First-principles data

missing O atom with H added, near the boundary of amorphous HfO2 on amorphous SiO2, z = 2.7 Å into amorphous HfO2, with z = 0 at interface 1
functional: TASK
remark: one site in one model; a metastable level in HSE06; the same calculation in HSE06 missed its lab check
Fermi level above the amorphous HfO2 VBM at which charge states +1 and 0 have equal formation energy: 4.29 eV

missing O atom with N added, near the boundary of amorphous HfO2 on amorphous Al2O3, z = 0.1 Å into amorphous Al2O3, with z = 0 at interface 1
functional: TASK
remark: one site in one model; a metastable level in HSE06; the same calculation in HSE06 missed its lab check
Fermi level above the amorphous HfO2 VBM at which charge states +1 and 0 have equal formation energy: 1.87 eV